Task: estimate the r2SCAN+rVV10 result for the band of the Si-H stretch of SiH bonded to three Si (the higher in wavenumber of 2 such; one mode per cell) at the reacting site after the step Si-H* + Hf(MeCp)2Me(OMe) → Si-Hf(MeCp)2(OMe)* + CH4 on H-terminated Si(100)-(2×1) (one H per dimer atom) (1.2 nm² cell) (remark: the product may have lower forms).
Answer: harmonic wavenumber 2200 cm-1, anharmonic wavenumber (Morse estimate) 2122 cm-1 and harmonic wavenumber with D in place of H 1582 cm-1

Task: estimate the LAK on r2SCAN geometries result for an O atom (bonded to 3 In and 1 Zn at 2.03 to 2.19 Å) in amorphous indium zinc oxide with an atomic In:Zn ratio of 2:1 (defect-free, quenched sample 6) (remark: such values missed their lab check; a learned potential made the glass).
Answer: quadrupole coupling C_Q of ¹⁷O 1.12 MHz

Task: estimate the TASK result for a missing Si atom close to the Si$_{3}$N$_{4}$/Si(111) heterointerface (1.7 Å into the Si from interface 1, at a site bonded to 4 Si) (remark: one site in one model; shallow levels aren't counted; the defect moves or rebonds away from this site).
Answer: stable charge across the gap of Si 0.00 e

Q: What does HSE give for P-site Te paired with a Ga vacancy (TeP–VGa) in cubic gallium monophosphide (in its lowest form at each charge) (remark: the spin is unsure; not checked against measurements)?
A: The transition level above valence band (0/-1) is 0.56 eV, the pressure coefficient of the transition level's height above the valence band (0/-1) is -19 meV/GPa and the pressure coefficient of the transition level's depth below the conduction band (0/-1) is -1 meV/GPa.

Q: What does r2SCAN+rVV10 give for a cluster of 2 cobalt atoms on the bare La$_{2}$O$_{3}$(0001) surface, hexagonal polymorph (lowest form found, unreacted with the surface) (remark: this method missed its lab check; the reference is hcp Co, though this method puts fcc lower)?
A: The energy per atom relative to the bulk metal is 2.45 eV.

Q: What does ωB97M-V/SMD//B3LYP-D4 give for the aqueous oxidation of the Si-H bond of SiF3-H by peracetic acid with HF (3 further explicit waters, etchant at 1 mol/L, its parts already together, multistep oxidation) (remark: this method missed its lab check)?
A: The Gibbs energy of the product complex relative to the separated reactants (25 °C) is -473.9 kJ/mol.

Q: What does optB86b-vdW on r2SCAN geometries give for Cr diffusion by exchange with a vacancy in hexagonal tantalum(III) nitride (TaN) (P-62m) (on Ta's site, paired with a vacancy of Ta) (remark: not checked against measurements; may not be converged with the cell's size)?
A: The solute-vacancy binding energy (positive if they attract) is -0.10 eV.

Q: What does B3LYP-D4/C-PCM give for transition state 1 of the aqueous Si(NH$_{2}$)$_{2}$(OH)-NHSiH$_{3}$ + H$_{3}$PO$_{4}$ reaction (Si-N cleavage, silicon nitride cluster model) (4 further explicit waters, etchant at 1 mol/L, associative path; at this point: Si-O forms) (remark: the vibrations don't confirm a saddle)?
A: The Si-N distance (bond to the leaving group) is 1.699 Å, the magnitude of the imaginary frequency is 19 cm-1, the Si-O distance (forming bond) is 2.779 Å and the angle between the forming bond and the bond to the leaving group is 79 degrees.

Task: estimate the harmonic transition-state theory on optB88-vdW//rev-vdW-DF2 result for the decomposition of adsorbed SiCl$_{4}$ to adsorbed SiCl$_{3}$ and adsorbed Cl on silicon-terminated tetragonal WSi$_{2}$(112) with 14.5 extra silicon atoms preadsorbed per square nanometer (1.24 nm² cell) (remark: the same calculation in rev-vdW-DF2 missed its lab check on clean surfaces' barriers; the surface itself rearranges; the search may have missed a lower arrangement of the layer; the saddle is mainly another motion than the bond's breaking).
Answer: log10 of the backward rate constant in s⁻¹ (300 °C, per site at unit coverages) -9.7

Q: What does ωB97X-D3(BJ) give for the entrance-channel complex of the gas-phase WCl$_{2}$F$_{3}$ + HF → WClF$_{4}$ + HCl protolysis (doublet)?
A: The W-Cl distance (bond that the reaction breaks) is 2.34 Å, the W-Cl Mayer bond order (bond that the reaction breaks) is 0.97, the H-F distance (bond that the reaction breaks) is 0.95 Å, the H-F Mayer bond order (bond that the reaction breaks) is 0.89, the W-F distance (bond that the reaction forms) is 2.34 Å and the W-F Mayer bond order (bond that the reaction forms) is 0.23.

Task: estimate the harmonic transition-state theory on RPBE//rev-vdW-DF2 result for the reaction Cu(acac)2* → Cu(acac)* + acac* on Al/Cu-terminated η2-CuAl(001) (axes b < c < a) (acac: acetylacetonate) (remark: it probably has a faster way to split).
Answer: log10 of the forward rate constant in s⁻¹ (200 °C) 13.0, log10 of the forward rate constant in s⁻¹ (300 °C) 13.1, log10 of the forward rate constant in s⁻¹ (400 °C) 13.1, log10 of the backward rate constant in s⁻¹ (300 °C, per site at unit coverages) 6.7 and log10 of the reaction probability per collision from the gas (300 °C) 0.0

Q: What does DD-PBE0 on HSE06 geometries give for O-site F paired with O-site F (FO–FO) in tetragonal hafnium(IV) silicate (HfSiO$_{4}$) (I4$_{1}$/amd) (charge +1, spin 1/2, about C2 symmetry, nucleus: Si with 2 O at 1.63 Å and 2 F at 1.79 Å, with the most spin) (remark: this charge is never the stable one)?
A: The net spin on the atom (in its Voronoi cell) is 0.564 electrons.

Q: What does HSE06 ΔSCF on r2SCAN geometries give for an O atom (neighbours Ga at 1.90 Å (which has 4 O), Ga at 1.91 Å (4 O), In at 2.12 Å (5 O); 2.14 Å from the defect) at an O vacancy holding one H (charge +1; as H on metal; the missing O was bonded to 1 In and 2 Ga; nearest metals Ga at 1.7 Å, Ga at 1.8 Å, In at 2.6 Å, Ga at 3.3 Å and In at 3.7 Å) in amorphous In-Ga oxide (In:Ga = 1:5) (remark: not checked against measurements; a learned potential made the glass; without the cell's charged background, about 0.2 eV higher per unit of positive charge)?
A: The core-level O 1s binding-energy shift (relative to its element's mean in the defect-free film) is 0.29 eV.

Q: What does LC-ωPBE-D3(BJ)/SMD//B3LYP-D4 with no outer waters give for the aqueous equilibrium [Cr(SO4)(H2O)5]⁺ + SO4²⁻ ⇌ [Cr(SO4)2(H2O)4]⁻ + H2O (ligand, in any protonation state: sulfate) (remark: the same calculation in ωB97M-V/SMD missed its lab check; the method's mean absolute error on like measurements is 10.4 log units)?
A: The log10 of the binding constant at 25 °C is 14.5.

Q: What does HSE06 ΔSCF on r2SCAN+rVV10 geometries give for a surface Ti atom (bonded to 5 O, and to N of the adsorbate; 0.8 Å below the adsorbate-free surface's top heavy atom) beside intact adsorbed NF3 on pristine (101) facet of anatase TiO$_{2}$ (coverage 0.86 per nm²) (remark: its lab check passed, but had no case like this; its calibration, in a metal, may not carry over; at best metastable, as a reacted form is lower; less sure for a transition metal in a compound)?
A: The core-level Ti 2p3/2 binding energy (from the vacuum level of the adsorbate-free surface, calibrated to one measured line) is 463.57 eV.

Q: What does DLPNO-CCSD(T)/CBS//B3LYP-D4 plus ωB97M-V/SMD solvation give for Si–Si scission by HF(aq) in SiH$_{3}$-SiH$_{3}$ (Si cluster model) (6 further explicit waters, etchant at 1 mol/L, associative path) (remark: this method missed its lab check)?
A: The Gibbs energy of the reactant complex relative to the separated reactants (25 °C) is 32.5 kJ/mol, the Gibbs energy of the first transition state relative to the separated reactants (Si-F forms, 25 °C) is 95.7 kJ/mol, the Gibbs energy of the intermediate relative to the separated reactants (adduct, 25 °C) is 83.0 kJ/mol, the Gibbs energy of the second transition state relative to the separated reactants (Si-Si breaks and 2 H transfers, 25 °C) is 103.9 kJ/mol and the Gibbs energy of the product complex relative to the separated reactants (25 °C) is -55.7 kJ/mol.

Task: estimate the HSE06 on r2SCAN geometries result for an O atom (bonded to 2 In and 1 Ga; 1.69 Å from the defect) at interstitial H (charge -1; as a hydroxyl; nearest metals Ga at 2.5 Å, Zn at 2.7 Å, Ga at 2.8 Å, Zn at 2.9 Å and In at 2.9 Å) in amorphous In-Ga-Zn oxide (In:Ga:Zn = 1:3:6) (remark: such values missed their lab check; a learned potential made the glass; metals trap two of the electrons, and in HSE06 such forms are almost never as stable as charge +1; includes a lasting rearrangement of the glass).
Answer: quadrupole coupling C_Q of ¹⁷O 3.65 MHz

Q: What does r²SCAN give for Al-site Be paired with Al-site Ti (BeAl–TiAl) in wurtzite aluminium nitride (P6$_{3}$mc) (in its lowest form at each charge) (remark: not checked against measurements)?
A: The relaxation volume (charge +1, Fermi level at the valence band top) is 1.0 Å³, the relaxation volume (charge +1, Fermi level at the conduction band bottom) is 7.8 Å³, the slope of the formation energy with tensile biaxial strain in the (001) plane (charge +1, Fermi level at the valence band top) is 71 meV/%, the slope of the formation energy with tensile strain under uniaxial stress along [100] (charge +1, Fermi level at the valence band top, minimum over orientations) is 25 meV/% and the slope of the formation energy with tensile strain under uniaxial stress along [100] (charge +1, Fermi level at the valence band top, maximum over orientations) is 26 meV/%.

Q: What does harmonic transition-state theory on RPBE//rev-vdW-DF2 give for CH$_{2}$C(OH)CHCO(ads) → CH$_{2}$C(O)CHCO(ads) + H(ads) on the Rh(100) surface?
A: The log10 of the forward rate constant in s⁻¹ (200 °C) is 9.0, the log10 of the forward rate constant in s⁻¹ (300 °C) is 9.7, the log10 of the forward rate constant in s⁻¹ (400 °C) is 10.2, the log10 of the backward rate constant in s⁻¹ (300 °C, per site at unit coverages) is 5.2 and the log10 of the reaction probability per collision from the gas (300 °C) is 0.0.

Q: What does HSE give for Hf-site W paired with a Zr vacancy (WHf–VZr) in hafnium zirconate (HfZrO$_{4}$) (Pc) (polar orthorhombic phase, Hf and Zr in alternate (001) planes, charge -3, spin 1/2, about C1 symmetry, nucleus: O with 1 W at 1.77 Å and 1 Zr at 2.20 Å, 1.77 Å from the atom with the most spin)?
A: The net p spin on the atom (in its PAW sphere) is -0.028 electrons.

Task: estimate the r2SCAN+rVV10 with HSE06 band edges result for an interstitial Mn atom (Mn$_{i}$) in tetragonal MgZnSe$_{2}$ (P-4m2) (an ordered alloy) (remark: a lower state may be missing; less sure for a partly filled d or f shell; the host's gap may be too narrow).
Answer: transition level above valence band (+2/+1) 1.93 eV, transition level below conduction band (+2/+1) 1.01 eV, transition level above valence band (+1/0) 2.93 eV and transition level below conduction band (+1/0) 0.01 eV

Q: What does HSE give for Si-site Co (CoSi) in zinc-blende SiGe (an ordered alloy, charge 0, spin 1/2, about C3v symmetry, nucleus: Si with 4 Ge at 2.40 to 2.41 Å, 3.89 Å from the atom with the most spin, mean of 6 alike) (remark: may be spin-contaminated)?
A: The net spin on the atom (in its Voronoi cell) is -0.026 electrons, the net p spin on the atom (in its PAW sphere) is -0.011 electrons and the net d spin on the atom (in its PAW sphere) is -0.002 electrons.

Q: What does GGA-PBEsol give for randomly placed F atoms on Ir sites in Ir (Fm-3m) (5.8 per 100 lattice sites) (remark: many defects may have changed form on relaxing)?
A: The root-mean-square displacement of the atoms from their lattice sites is 0.17 Å and the largest principal strain against the perfect crystal at equal volume (in any cell, uncertain by up to 2 points) is 0.2 %.

Task: estimate the r²SCAN result for diffusion of interstitial O in cubic vanadium(IV) carbide (VC) (Fm-3m) (at rest O takes a site of C and pushes that atom out, at the highest saddle for diffusion in three dimensions, O next to 4 C and 4 V) (remark: run without spin, though r2SCAN would give the crystal moments; rough, from a coarse k-mesh).
Answer: relaxation volume 10.8 Å³